an α-In2Se3-type monolayer of AlGaS2Se (S-Al-Se-Ga-S from the bottom) (the polar form is the one with its fourfold metal below, in a form with sixfold metals and the middle anion off-centre, on its own relaxed lattice) was studied in r2SCAN+rVV10 (remark: not checked against measurements), where its E − E_polar equals -96.37 meV per 5-atom cell. single-layer α-In2Se3 (at +2% biaxial strain, in a form with sixfold metals and the middle anion off-centre, on the polar form's lattice) was studied in r²SCAN (remark: not checked against measurements), where its E − E_polar equals 101.47 meV per 5-atom cell. Within LDA, an α-In2Se3-type monolayer of In2SeTe2 (Se-In-Te-In-Te from the bottom) (the polar form is the one with its fourfold metal below, in a form with sixfold metals and the middle anion off-centre, on the polar form's lattice) (remark: not checked against measurements; rough, as the gap is nearly or fully closed; the gap closes away from the polar form, so it's sensitive to the k-mesh) is found to have an E − E_polar of -41.01 meV per 5-atom cell. Within r2SCAN+rVV10, single-layer GaInS2Se with the α-In2Se3 structure, layer sequence S–Ga–Se–In–S from the bottom (the polar form is the one with its fourfold metal below, lowest form kept from a search in a 1×1 cell, on the polar form's lattice, space group P3m1) (remark: not checked against measurements; only roughly relaxed, and may have returned to the polar or another known form) is found to have an E − E_polar of -2.00 meV per 5-atom cell, a magnitude of the electrostatic potential drop across it of 1.53 V and a height difference h between the uppermost and lowermost atomic planes of 6.28 Å. Within r²SCAN, α-In2Se3-type monolayer Ga2Se2Te (Se-Ga-Te-Ga-Se, bottom to top) (in a form with sixfold metals and the middle anion centred (AbCaB), on its own relaxed lattice) (remark: not checked against measurements; rough, as the gap is nearly or fully closed; the gap closes away from the polar form, so it's sensitive to the k-mesh; the polar form is unstable) is found to have an E − E_polar of 186.60 meV per 5-atom cell. Within LDA, monolayer α-In2Se3-type Al2SSe2 whose planes run S, Al, Se, Al, Se from the bottom (the polar form is the one with its fourfold metal below, in a form that is polar, but stacked as AbBaC, on its own relaxed lattice) (remark: not checked against measurements) is found to have an E − E_polar of -3.76 meV per 5-atom cell.